Calculated properties

GeSi₅ (P31m) / DFT (PBE) / formation energy 0.02 eV/atom
Ge4SSe3 (Pm) / rev-vdW-DF2 / formation energy -0.28 eV/atom
NiPdSi₂ (Pmn2₁) / DFT (PBE) (remark: doubtful: it includes the strain energy of another functional's geometry) / formation energy -0.45 eV/atom
L12 Pt₃Ti (Pm3̄m) / optB88-vdW / formation energy -0.88 eV/atom
CdMn2Te3 (P-3m1) / DFT (PBEsol) (remark: doubtful: it includes the strain energy of another functional's geometry) / formation energy -0.03 eV/atom
SrZnH4 (P4/mmm) / AM05 / formation energy 0.02 eV/atom
SnMgN₂ (P3m1) / WC / formation energy -0.32 eV/atom
VSSe, two-dimensional crystal / MACE-MPA-0 (machine-learned potential) / formation energy -0.80 eV/atom
Ga4NAs2Sb (Pmm2) / PET-OMat-S (machine-learned potential) / formation energy -0.15 eV/atom
VMnP₂ (P3̄m1) / DFT (PBE) / formation energy -0.66 eV/atom
CdCu3O4 (P3m1) / PW91 (remark: doubtful) / formation energy -0.61 eV/atom
AgH2AlCO5 (Imma) / DFT-LDA / formation energy -1.81 eV/atom